DFT results

Compound; Symmetry; Functional; Result; measured
W₃B₅; P6̄2m; r2SCAN meta-GGA; "ρ 13.49 g cm⁻³; cohesive energy 7.12 eV/atom; N(EF) 0.305 per eV per atom"; -
InGe₂P; Pmn2₁; r2SCAN+rVV10; "ρ 5.03 g cm⁻³; cohesive energy 3.72 eV/atom"; -
In4Al3P7; I-4m2; r2SCAN meta-GGA; "ρ 3.85 g cm⁻³; ΔE vs. competing phases 15 meV per atom; cohesive energy 3.67 eV/atom"; -
ScAlCO; R3̄m; r2SCAN+rVV10; "ρ 3.59 g cm⁻³; ΔE vs. competing phases 15 meV per atom; cohesive energy 6.58 eV/atom"; -
ZrN (zirconium nitride); P6₃/mmc; r2SCAN meta-GGA; "ρ 7.24 g cm⁻³; ΔE vs. competing phases 24 meV per atom; cohesive energy 7.17 eV/atom; N(EF) 0.34 per eV per atom"; "ZrN (B1, Fm-3m): density 7.3 g/cm³ (X-ray); ZrN (NaCl type, Fm-3m): cohesive energy 7.52 eV per atom"
CdBeTe2; P-4m2; r2SCAN meta-GGA; "ρ 5.49 g cm⁻³; ΔE vs. competing phases 59 meV per atom; cohesive energy 2.81 eV/atom"; -
Nb₃Ir₄In₂Sb₃; P4̄3m; r2SCAN+rVV10; "ρ 11.35 g cm⁻³; ΔE vs. competing phases -3 meV per atom; cohesive energy 5.90 eV/atom"; -
Zr₂MoTe₂; I4/mmm; optB86b-vdW; "ρ 7.57 g cm⁻³; ΔE vs. competing phases 161 meV per atom; N(EF) 0.56 per eV per atom"; -
YNi₂InO₇; Imma; r2SCAN+U; "ρ 6.29 g cm⁻³; ΔE vs. competing phases 64 meV per atom"; -
phenacite-type germanium nitride; -; r2SCAN meta-GGA; "ρ 5.27 g cm⁻³; ΔE vs. competing phases -155 meV per atom; cohesive energy 4.56 eV/atom"; Ge3N4 (hexagonal): density 5.25 g/cm³ (powder, 298 K)
WFeSi; F4̄3m; r2SCAN+rVV10; "ρ 10.68 g cm⁻³; ΔE vs. competing phases 119 meV per atom; cohesive energy 6.21 eV/atom"; -
LiMgCuGa; P63mc; r2SCAN meta-GGA; "ρ 4.28 g cm⁻³; ΔE vs. competing phases 69 meV per atom; cohesive energy 2.71 eV/atom; N(EF) 0.33 per eV per atom"; -
ZnBeTe2; Pna21; r2SCAN+rVV10; "ρ 5.46 g cm⁻³; ΔE vs. competing phases 10 meV per atom; cohesive energy 3.13 eV/atom"; -
CaNb2O4; Pbcm; r2SCAN meta-GGA; "ρ 5.47 g cm⁻³; ΔE vs. competing phases 17 meV per atom; cohesive energy 6.67 eV/atom"; -
C₇N; R3m; r2SCAN meta-GGA; "ρ 2.31 g cm⁻³; ΔE vs. competing phases 151 meV per atom; cohesive energy 7.11 eV/atom; N(EF) 0.22 per eV per atom"; -
TlBiSe₄; P4/nbm; r2SCAN+rVV10; "ρ 7.34 g cm⁻³; ΔE vs. competing phases 51 meV per atom; cohesive energy 2.89 eV/atom"; -
KTaTe₂; P6₃/mmc; r2SCAN+rVV10; "ρ 7.17 g cm⁻³; ΔE vs. competing phases 89 meV per atom; cohesive energy 4.23 eV/atom"; -
InTaO3; R3m; r2SCAN meta-GGA; "ρ 7.70 g cm⁻³; cohesive energy 6.22 eV/atom"; -
KB18N18(N3); Pm; r2SCAN+rVV10; "ρ 2.14 g cm⁻³; ΔE vs. competing phases 21 meV per atom; cohesive energy 6.65 eV/atom"; -
CoNi₂Cu; P4/mmm; r2SCAN meta-GGA; "ρ 9.11 g cm⁻³; ΔE vs. competing phases 77 meV per atom; cohesive energy 4.42 eV/atom; N(EF) 0.64 per eV per atom"; -
CoMn₃N₄; Cmmm; r2SCAN meta-GGA; "ρ 6.61 g cm⁻³; cohesive energy 4.58 eV/atom; N(EF) 0.287 per eV per atom"; -
Mo₄BP₃; P6₃/mmc; GGA-PBEsol; "ρ 7.53 g cm⁻³; ΔE vs. competing phases 96 meV per atom; N(EF) 0.43 per eV per atom"; -
MgPb₂Bi₂; P3̄m1; r2SCAN meta-GGA; "ρ 8.59 g cm⁻³; ΔE vs. competing phases 84 meV per atom; cohesive energy 2.41 eV/atom; N(EF) 0.30 per eV per atom"; -
LuWB4; P6/mmm; HSE06 hybrid DFT; "ρ 11.58 g cm⁻³; ΔE vs. competing phases 108 meV per atom"; -